First-principles data

Au2InGa3 (space group P-1) | DFT (r2SCAN) | ρλ product along the least favorable axis 23.0 ×10⁻¹⁶ Ω m²
Pd6BiSe (space group R-3m, no. 166) | DFT (r2SCAN) | ρλ product along the least favorable axis 15.1 ×10⁻¹⁶ Ω m²
C36 TiCo2 | DFT (r2SCAN) | ρλ product along the least favorable axis 18.7 ×10⁻¹⁶ Ω m² | transport spin polarization 43 %
FeRh4Ga3 (space group P4/mmm) | DFT (r2SCAN) | ρλ product along the least favorable axis 46.2 ×10⁻¹⁶ Ω m²
Na2CeSnSe4 (space group P2/m, no. 10) | r2SCAN+rVV10 | ρλ product along the least favorable axis 91.6 ×10⁻¹⁶ Ω m² | transport spin polarization -27 %
Zr3Fe4Ge2Si2 (space group Immm, no. 71) | DFT (r2SCAN) | ρλ product along the least favorable axis 38.8 ×10⁻¹⁶ Ω m²
TaFeP (space group Pnma, no. 62) | DFT (r2SCAN) | ρλ product along the least favorable axis 48.3 ×10⁻¹⁶ Ω m²
diniobium carbide (space group P-3m1, no. 164) | DFT (r2SCAN) | ρλ product along the least favorable axis 26.7 ×10⁻¹⁶ Ω m²
Ti2Ta2In (space group I4/mmm, no. 139) | DFT (r2SCAN) | ρλ product along the least favorable axis 50.8 ×10⁻¹⁶ Ω m²
Sr5YS6 (space group C2/m, no. 12) | r2SCAN+rVV10 | ρλ product along the least favorable axis 45.1 ×10⁻¹⁶ Ω m²
CrV2O6 (space group C2/m, no. 12) | r2SCAN+U | ρλ product along the least favorable axis 309 ×10⁻¹⁶ Ω m² | transport spin polarization 100 %
HoNiSi2 (space group Cmcm) | DFT (r2SCAN) | ρλ product along the least favorable axis 21.2 ×10⁻¹⁶ Ω m²
V4BC2 (space group Cmcm, no. 63) | DFT (r2SCAN) | ρλ product along the least favorable axis 21.5 ×10⁻¹⁶ Ω m²
ScPt2Al (space group Pmmm, no. 47) | DFT (r2SCAN) | ρλ product along the least favorable axis 21.5 ×10⁻¹⁶ Ω m²
Sc6AgIn5 (space group Cmmm, no. 65) | DFT (r2SCAN) | ρλ product along the least favorable axis 25.4 ×10⁻¹⁶ Ω m²
Nb2Cr3Si (space group R-3m, no. 166) | DFT (r2SCAN) | ρλ product along the least favorable axis 16.3 ×10⁻¹⁶ Ω m²
Nb7Zn6 (space group R-3m, no. 166) | DFT (r2SCAN) | ρλ product along the least favorable axis 43.4 ×10⁻¹⁶ Ω m²
Hf5CoSn3 (space group P6_3/mcm, no. 193) | DFT (r2SCAN) | ρλ product along the least favorable axis 40.3 ×10⁻¹⁶ Ω m² | transport spin polarization 3 %
HfAu2 (space group I4/mmm, no. 139) | DFT (r2SCAN) | ρλ product along the least favorable axis 31.8 ×10⁻¹⁶ Ω m² | transport spin polarization -17 %
SrAg2Al2 (space group I4/mmm, no. 139) | DFT (r2SCAN) | ρλ product along the least favorable axis 13.3 ×10⁻¹⁶ Ω m²
Hf4Rh3Cu (space group I4/mmm, no. 139) | DFT (r2SCAN) | ρλ product along the least favorable axis 13.4 ×10⁻¹⁶ Ω m²
SrIn3Ga (space group I4mm, no. 107) | DFT (r2SCAN) | ρλ product along the least favorable axis 54.1 ×10⁻¹⁶ Ω m²
Rh3Zn8 (space group C2/m, no. 12) | DFT (r2SCAN) | ρλ product along the least favorable axis 20.0 ×10⁻¹⁶ Ω m²
Co3PtAl4 (space group P4/mmm, no. 123) | DFT (r2SCAN) | ρλ product along the least favorable axis 23.3 ×10⁻¹⁶ Ω m² | transport spin polarization 0.0 %
CaCoRhAs2 (space group I-4m2, no. 119) | DFT (r2SCAN) | ρλ product along the least favorable axis 31.1 ×10⁻¹⁶ Ω m²
Cu2RhO2(SeO4) (space group C2/c, no. 15) | r2SCAN+U | ρλ product along the least favorable axis 115 ×10⁻¹⁶ Ω m² | transport spin polarization -100 %
Ti3NbPd2 (space group P4/mmm) | DFT (r2SCAN) | ρλ product along the least favorable axis 14.1 ×10⁻¹⁶ Ω m²
chromium aluminum carbide (space group R3m, no. 160) | DFT (r2SCAN) | ρλ product along the least favorable axis 125 ×10⁻¹⁶ Ω m²
Lu2In (space group P6_3/mmc, no. 194) | DFT (r2SCAN) | ρλ product along the least favorable axis 21.5 ×10⁻¹⁶ Ω m² | transport spin polarization 11 %
SrAu3In4 (space group P4/mmm, no. 123) | DFT (r2SCAN) | ρλ product along the least favorable axis 23.1 ×10⁻¹⁶ Ω m²
CaZnIn5 (space group P4/mmm, no. 123) | DFT (r2SCAN) | ρλ product along the least favorable axis 13.0 ×10⁻¹⁶ Ω m²
La3Ag4P4O2 (space group I4/mmm, no. 139) | DFT (r2SCAN) | ρλ product along the least favorable axis 446 ×10⁻¹⁶ Ω m²